[DFT-PBE] Ag3Zn2 (R-3m), mercury incorporated on the zinc sublattice (Hg(Zn)), 1 in 14: density of states within about 0.4 eV of the Fermi energy = 0.285 states/eV per atom
[PW91] rock salt TlBr, (110) facet, 13.9 Å film: electron affinity χ = 2.88 eV
[DFT-PBEsol] Mo4Al2CN (P-3m1): density of states within about 0.4 eV of the Fermi energy = 0.756 states/eV per atom
[DFT (LDA)] ZrTiSi2 (Pmc21), (010) surface, 10.3 Å film: work function = 3.63 eV
[DFT-r2SCAN] ZrSiC2 (R3m): m_h* (harmonic average over directions) = 0.819 m0
[DFT-PBEsol] CoPdNi (P3m1), (11-20) facet, 6.5 Å film: mean nearest-neighbour distance = 2.394 angstrom, vertical distance between the film's topmost and bottommost nuclei = 5.402 angstrom, separation of the closest pair of atoms = 2.313 angstrom
[DFT-PBE] BeTe (F-43m), (110) facet, 5.9 Å film (remark: doubtful: it includes the strain energy of another functional's geometry): surface energy σ = 0.43 J m-2
[PBE+D3(BJ)] Li2AuGe (F-43m), neutral Au-on-Li antisite (next to 4 Ge and 4 Li), 32-atom cell, from the pure elements (remark: doubtful: it includes the strain energy of another functional's geometry): defect formation energy = 1.02 eV
[PBE+D3] In2GaPAs2 (Imm2), (010) surface, 8.3 Å film: electron affinity χ = 3.79 eV
[SevenNet-0 (machine-learned potential)] HfTa2C3 (P-3m1): bulk modulus K = 293 GPa
[DFT-r2SCAN] GaP (P3m1), germanium incorporated on the gallium sublattice (Ge(Ga)), 1 in 18 (remark: doubtful: it includes the strain energy of another functional's geometry): ΔE_sub = 1.80 eV
[DFT-PBEsol] baddeleyite (ZrO2), neutral interstitial lithium atom (Li(i)), 24-atom cell: maximum host-atom displacement Δr_max = 0.203 angstrom